Simulation summary

| Compound | Symmetry | System | Theory | Result |
|---|---|---|---|---|
| aluminum nitride (AlN) | P63mc, hexagonal | Li interstitial at a threading edge dislocation, Burgers vector 1/3⟨11-20⟩, line along [0001], glide plane (1-100), core structure: 4 ring, one defect per 10.0 Å of line | DFT (r2SCAN) | dNN(Li) at the dislocation core, q = +1 1.85 Å; net atomic charge of Li at the dislocation core from Löwdin population analysis, charge state +1 0.80 e; distance from the dislocation core center to the most stable site, q = +1 1.5 Å; Voronoi excess volume, before segregation, of its most favourable core site at charge +1 8.7 % |
| carbon (C) | Fd-3m, cubic | lithium interstitial at the 90° Shockley partial, Burgers vector 1/6⟨112⟩, line along ⟨110⟩, glide plane (111), core structure: glide set, with the double-period reconstruction, one defect per 10.1 Å of line | DFT (r2SCAN) | dNN(Li) at the dislocation core, q = +1 1.78 Å; net atomic charge of Li at the dislocation core from Löwdin population analysis, charge state +1 0.82 e; distance from the dislocation core center to the most stable site, q = +1 1.1 Å; Voronoi excess volume, before segregation, of its most favourable core site at charge +1 5.6 % |
| gallium nitride (GaN) | P63mc, hexagonal | Li_Ga at an (a+c)-type threading mixed dislocation, Burgers vector 1/3⟨11-23⟩, line along [0001], glide plane (1-100), lowest core structure found, one defect per 10.4 Å of line | DFT (r2SCAN) | dNN(Li) at the dislocation core, q = 0 1.90 Å; net atomic charge of Li at the dislocation core from Löwdin population analysis, charge state 0 0.82 e; distance from the dislocation core center to the most stable site, q = 0 4.0 Å; Voronoi excess volume, before segregation, of its most favourable core site at charge 0 8.5 % |